Computed values

| formula | system | method | remark | result |
|---|---|---|---|---|
| oxygen vacancy (V_O) in amorphous indium gallium zinc oxide with In:Ga:Zn = 3:1:2 | 168-atom sample no. 1, Fermi level at the conduction band minimum, against ½O2 | r2SCAN | a learned potential made the glass; not checked against measurements; corrected for the glass's own relaxation | formation energy at the most stable site (charge +2) 0.95 eV |
| interstitial H in a-InGaZnO4 cooled at a rate of 270 K ps⁻¹ | mean over samples, Fermi level at the conduction band minimum, against ½H2 | HSE06 | a learned potential made the glass; not checked against measurements | formation energy at the most stable site (charge +1) -1.12 eV; formation energy at the most stable site (charge -1, counting only the hydride at -1) 0.55 eV |